r²SCAN+U gives Ni₇O₈ in Fm-3m a volume of 9.5 A^3/atom.